DFT results

| compound | symmetry | system | theory | remark | result |
|---|---|---|---|---|---|
| underdense amorphous InGaZnO<sub>4</sub> of density 5.24 g/cm³ | - | 12 non-hydroxyl O atoms (those within 4 Å of the defect) at interstitial H (charge +1; as a hydroxyl; nearest metals In at 2.6 Å, In at 2.7 Å, Ga at 3.0 Å, Ga at 3.1 Å and Zn at 3.1 Å) | r2SCAN | not checked against measurements; a learned potential made the glass; without the cell's charged background, about 0.2 eV higher per unit of positive charge | average O 1s XPS binding-energy shift (initial-state approximation, referenced to the same atoms without the defect) 0.09 eV |
| CH<sub>3</sub>C* dissociation to CH<sub>3</sub>* + C* on δ-Ni<sub>2</sub>Si(100) (Ni termination, b < a < c setting) | - | - | optB88-vdW//rev-vdW-DF2 | not checked against measurements | reaction energy with each species adsorbed separately 0.75 eV |
| SiF-NH + HF reaction (aq, Si–N cleavage, corner site of the Si<sub>4</sub>(NH)<sub>6</sub> cage model of silicon nitride, other corners bearing H) | - | associative attack at 1 molar etchant, with 3 more water molecules included explicitly | LC-ωPBE-D3(BJ)/SMD//B3LYP-D4 | this method missed its lab check | G(reactant complex) − G(separated reactants) at 25 °C 16.0 kJ/mol; ΔG<sub>TS1</sub> relative to the sum of the isolated reactants (Si–F bond making, T = 25 °C) 31.5 kJ/mol; free energy of intermediate 1 (adduct) at 25 °C with respect to the separated reactants -57.1 kJ/mol; G<sub>rel</sub> of intermediate 2 (adduct, 25 °C, reference: reactants at infinite separation) -49.3 kJ/mol; ΔG(separated reactants → product complex) at 25 °C -118.7 kJ/mol |
| elementary step HCO* + * → CO* + H* on Mo(111) | - | - | r2SCAN+rVV10//rev-vdW-DF2 | the same calculation in rev-vdW-DF2 missed its lab check | forward barrier E<sub>a</sub>,fwd, referenced to the adsorbed reactant 0.10 eV |
| O(2×2)/Ru(0001) surface with hcp-site O at 1/4 ML coverage | - | Cl atom (bonded to B) of intact adsorbed BCl3, coverage 0.99 × 10¹⁴ cm⁻² | r2SCAN ΔSCF on r2SCAN+rVV10 geometries | not checked against measurements; at best metastable, as a reacted form is lower | ΔBE(Cl 2p3/2) vs. Cl bonded to B in BCl<sub>3</sub>(g) (adsorbate-free surface work function Φ added) -2.97 eV; Cl 2p3/2 binding-energy shift excluding final-state relaxation, relative to Cl bound to B in gaseous BCl<sub>3</sub> and aligned to the vacuum level by adding the adsorbate-free work function -0.65 eV; final-state relaxation contribution to the Cl 2p3/2 chemical shift from chlorine bonded to boron in the free BCl<sub>3</sub> molecule, vacuum-referenced by adding the adsorbate-free surface's work function -2.32 eV |
| reaction AlH(CH3)2* → Al(CH3)2* + H* on Al-terminated θ-CuAl2(001) precovered with 6.8 CH3 per nm² | - | 1.46 nm² surface supercell | harmonic transition-state theory on rev-vdW-DF2 | this method missed its lab check on clean surfaces' barriers; the barrier may be too high, as the path starts above the reactants' lowest state; the surface itself rearranges; the layer rearranges into a higher form than its reference, and a lower one may exist | common logarithm of the reaction probability per surface collision from the gas phase at 300 °C, layer blocking not included -4.1 |
| B-Ta<sub>2</sub>O<sub>5</sub> | #15 | Mg<sub>Ta</sub> | r2SCAN | this charge state isn't settled | μ_Mg in the PAW sphere at defect charge state q = 0 0.00 μ_B |
| gaseous BH3(thf) | - | name: trihydrido(tetrahydrofuran)boron | ωB97M-V//ωB97X-D3(BJ) | - | E(cation, optimized) − E(cation, neutral geometry) -1.58 eV |
| wurtzite BeO | #186 | nearest-neighbor H<sub>i</sub>–H<sub>i</sub> pair, charge 0, atom: Be with 1 H at 1.61 Å and 4 O at 1.62 to 1.72 Å, 1.6 Å from the defect | r2SCAN | - | ground-state Bader charge of Be 1.73 e; change in Be Bader charge relative to the perfect crystal 0.01 e |
| amorphous HfO<sub>2</sub> surface with an OH density of 6.7 nm⁻² | - | reaction O-H* + HfCp(NMe2)3 → O-Hf(C5H5)(NMe2)2* + HNMe2 (HfCp(NMe2)3 = (cyclopentadienyl)tris(dimethylamido)hafnium) at a full inhibitor layer of isopropanol (bound by iPrOH + OH* → C3H7O* + H2O; 5.0 per nm²), less one molecule per cell,, surface cell area 1.19 nm², p = 10 Pa | transition-state theory on HSE06-D3(BJ)//r2SCAN+rVV10 | not checked against measurements; from a constrained structure, not a true saddle; one patch of a glass that a learned potential made; the final products' energy is unknown; with estimated vibrations | log10 of net reaction events per site per second at 150 °C, disregarding competing reactions -51.5; log10 of net reaction events per site per second at 250 °C, disregarding competing reactions -43.0; log10 of net reaction events per site per second at 350 °C, disregarding competing reactions -37.3 |
| tetragonal (P42/nmc) ZrO<sub>2</sub> with uncompensated O vacancies on 3.12% of the O sites | - | lattice-matched to the (111) plane of the polar phase at +2% biaxial strain, in its own lowest-energy orientation, Zr<sub>32</sub>O<sub>62</sub> supercell | LDA | not checked against measurements | shortest axis of the pseudocubic unit cell 5.061 angstrom; intermediate pseudo-cubic cell parameter 5.062 angstrom; largest of the three pseudocubic cell lengths 5.160 angstrom |
| gaseous PtOF2 | - | name: difluorooxoplatinum | ωB97M-V//ωB97X-D3(BJ) | - | Pt 5d character of the excess-electron orbital in the relaxed anion 42 %; Pt 6s character of the excess-electron orbital in the relaxed anion 23 %; O 2p character of the excess-electron orbital in the relaxed anion 20 %; F 2p character of the excess-electron orbital in the relaxed anion 12 %; RMS radius of the excess-electron orbital in the relaxed anion 1.5 angstrom |
| Ge(110) with H termination away from the reaction site | - | reaction SiH3CH3(g) → SiH3* + CH3* (dissociative adsorption) at two bonded surface atoms (bare Ge and bare Ge), surface cell area 1.36 nm² | HSE06-D3(BJ)//r2SCAN+rVV10 with a ωB97M-V cluster correction | r2SCAN+rVV10 missed its lab check on barriers | transition-state energy relative to the adsorbed state 1.73 eV; saddle-point energy relative to the separated reactants 1.25 eV; reverse barrier height E<sub>b</sub>,rev 2.88 eV; ΔE‡_overall, largest rise from any state to a subsequent one 1.73 eV |
| pair of neutral Mo and Te atoms in vacuum | - | energies in the center-of-mass system, classical scattering by the repulsive branch of the lowest state identified | scalar-relativistic Hartree-Fock | not checked against measurements | momentum transfer cross-section σ<sub>mt</sub> at a collision energy of 100 eV 5.71 Å²; momentum transfer cross-section σ<sub>mt</sub> at a collision energy of 300 eV 3.55 Å²; momentum transfer cross-section σ<sub>mt</sub> at a collision energy of 1000 eV 1.92 Å²; momentum transfer cross-section σ<sub>mt</sub> at a collision energy of 3000 eV 1.04 Å² |
| α-Al2O3 | R-3c | Cl on O's site next to a vacancy of Al, charge -1, spin 1/2, about C1 symmetry, nucleus: O with 4 Al at 1.85 to 2.08 Å, 2.31 Å from the atom with the most spin | HSE06 | - | atomic p spin population ρ<sub>p</sub> (PAW sphere) 0.098 electrons |
| diamond cubic Si | - | B<sub>i</sub>, charge -1, C1 but nearly Cs symmetry, local vibrational mode: the highest of 3 | r2SCAN | - | isotopic shift Δν in the harmonic approximation (¹⁰B relative to ¹¹B at the B atom of the defect) 33.1 cm⁻¹ |
| aniline adsorbed on bare cubic TaN(100), distorted | - | undissociated, 0.65 molecules/nm² | r2SCAN+rVV10 | the thin slab distorts; the surface is metastable, as it has a lower form | shortest C_ads–Ta_surf bond distance 2.33 angstrom; largest change in d(C–C) from the free to the adsorbed molecule 0.145 angstrom; largest Δr(C–N) upon adsorption -0.037 angstrom |
| Nb⁺ + S dissociation channel of isolated NbS⁺ | - | - | ωB97M-V//ωB97X-D3(BJ) | not checked against measurements; unsure, as CCSD(T) disagrees; an atom's spin-orbit lowering may be too small | D(0 K) 4.63 eV |
| MoSi<sub>2</sub>(10-11) surface reaction SiCl<sub>3</sub>I* → SiCl<sub>3</sub>* + I* (hexagonal crystal structure, Si-terminated slab) | - | - | optB88-vdW//rev-vdW-DF2 | not checked against measurements; the surface itself rearranges | reaction energy with each species adsorbed separately -1.04 eV |
| a-SiO<sub>2</sub> (4.1 OH/nm²) | - | band of the rock of CH2 bonded to C and N (mixed with the rock of CH3 bonded to C; rock of CH3 bonded to N; the higher in wavenumber of 2 such; 2 modes per cell) at the reacting site before the step O-H* + O-Hf(NEtMe)3* → (O)2Hf(NEtMe)2* + HNEtMe (earlier: Hf(NEtMe)4 binds at O-H and loses NEtMe as HNEtMe), 1.5 nm² supercell | PBEsol | such values missed their lab check in r2SCAN+rVV10; one small patch, and a learned potential made the glass | harmonic freq. (intensity-weighted avg.) 1114 cm⁻¹ |
| aqueous [In(C4H4NO2)(H2O)5]²⁺ | - | octahedral, singlet, ligand bound by 1 amide N; ligand, in any protonation state: succinimidate | ωB97M-V/SMD//B3LYP-D4 with no outer waters | - | Wiberg bond order from In to the ligand's amide N 0.45; In–O<sub>w</sub> Wiberg bond index (min) 0.30; maximum indium–water bond order (Wiberg) 0.33 |
| Ta(CH<sub>2</sub>)(CH<sub>3</sub>)<sub>2</sub>Cl<sub>2</sub>(a) → Ta(CH<sub>3</sub>)<sub>2</sub>Cl<sub>2</sub>(a) + CH<sub>2</sub>(a) at the Al-terminated Al<sub>3</sub>Ta(110) surface | - | - | r2SCAN+rVV10//rev-vdW-DF2 | the same calculation in rev-vdW-DF2 missed its lab check | forward barrier E<sub>a</sub>,fwd, referenced to the adsorbed reactant 0.50 eV |
| C | Fd-3m | in uniaxial strain normal to (110), lateral lattice held | r2SCAN | - | volume change at 18% tensile strain 18.0 % |
| RhOF → RhF + O (gas phase) | - | - | ωB97M-V//ωB97X-D3(BJ) | not checked against measurements; unsure, as CCSD(T) disagrees | bond dissociation energy at 0 K 3.94 eV |
| gas-phase dissociative electron attachment e⁻ + SiH3(NMe2) → SiH2(NMe2) + H⁻ | - | - | ωB97M-V//ωB97X-D3(BJ) | not checked against measurements | thermochemical threshold at 0 K 3.02 eV |
| Y_Al–O_N complex at the 180° domain wall lying in the (10-10) plane of wurtzite AlN | - | IDB*-type inversion domain wall (zigzag), defect in the +1 charge state at (0.333, 0.667, 0) and (-0.333, 0.333, 0) of the non-polar reference cell, areal defect density 1/93 Å⁻², flat-wall migration | r2SCAN+rVV10 | not checked against measurements; uncorrected for its images' field, which can attract the wall | E<sub>a</sub> for domain-wall motion past the defect (overall, easy direction) 3.311 eV; ΔE<sub>barrier</sub> for the DW to pass the defect, overall, harder direction 3.388 eV |
| gaseous CF2CFCF2 | - | name: pentafluoroallyl radical | ωB97M-V//ωB97X-D3(BJ) | - | E(cation, optimized) − E(cation, neutral geometry) -0.42 eV; energy of the optimised anion relative to the vertically formed anion -1.26 eV |
| transition state for the insertion reaction BCl<sub>3</sub> + SiCl<sub>2</sub> → BCl<sub>2</sub>SiCl<sub>3</sub> in the gas phase | - | along the singlet reaction coordinate | ωB97X-D3(BJ) | - | absolute frequency of the imaginary mode 165 cm⁻¹; q<sub>Hirshfeld</sub> (first reactant fragment) -0.01 e |
| amorphous Si<sub>3</sub>N<sub>4</sub> surface with 4.3 NH<sub>2</sub> nm⁻² and 4.3 NH nm⁻² | - | reaction NH2* + CF3COOH → O2CCF3* + NH3, surface cell area 1.16 nm², p = 10 Pa | transition-state theory on HSE06-D3(BJ)//r2SCAN+rVV10 | r2SCAN+rVV10 missed its lab check on sticking probabilities; its edge-sharing tetrahedra may be unusually reactive; one patch of a glass that a learned potential made; the slab has a lower form | log10 of net reaction events per site per second at 150 °C, disregarding competing reactions 1.5; log10 of net reaction events per site per second at 250 °C, disregarding competing reactions 1.1; log10 of net reaction events per site per second at 350 °C, disregarding competing reactions 0.8; log10 of net reaction events per site per second at 450 °C, disregarding competing reactions 0.6 |
| the bcc W(110) / 15.1 O atoms per nm² / fcc Cu(111) junction | - | listed from the bottom up, matched at 14:18 surface cells, strained by up to 1.3%, each crystal's close-packed rows turned from the last one's by 6° | LAK + Landauer transport | the same calculation in r2SCAN missed its lab check on sharp joins of pure metals; an idealized interface | resistance-area product 6.78 fΩ m²; mean electron reflection probability for incidence from the lower W 82.0 %; mean electron reflection probability for incidence from the upper Cu 88.7 %; ballistic Landauer conductance per unit area 0.1260 ×10¹⁵ S/m² |
| the reaction CH2CHCH2* → CH2CHCH* + H* on Co/Si-terminated CoSi(100) | - | - | RPBE//rev-vdW-DF2 | the barrier may be too low, as DFT didn't follow the whole path | forward barrier E<sub>a</sub>,fwd, referenced to the adsorbed reactant 1.33 eV |
| pair of neutral Ti and Kr atoms in vacuum | - | spin treatment: unrestricted, state: lowest found | scalar-relativistic CCSD(T) | unlike r2SCAN's | excess of α over β electrons at an interatomic distance of 1.2 Å 2; excess of α over β electrons at an interatomic distance of 1.3 Å 2; excess of α over β electrons at an interatomic distance of 1.4 Å 2; excess of α over β electrons at an interatomic distance of 2 Å 2; excess of α over β electrons at an interatomic distance of 2.2 Å 2; excess of α over β electrons at an interatomic distance of 2.4 Å 2 |